DFT results

Calculations on ZrNbFe4 [F-43m] with DFT-r2SCAN yield a magnetic moment of 1.26 μB per atom.
With DFT-r2SCAN, we obtain for Bi$_6$Rh$_7$Y$_4$ [Im$\bar{3}$m, cubic] a nearest-neighbour Rh–Bi distance of 2.78 Å and a nearest-neighbour Y–Rh distance of 3.16 Å.